orthorhombic ordered Ti2Mg0.5Cd0.5 (Cmmm, #65) by AM05 (remark: doubtful: it includes the strain energy of another functional's geometry) -> energy of mixing from Ti2Mg and Ti2Cd in the I4/mmm structure -26.99 meV/atom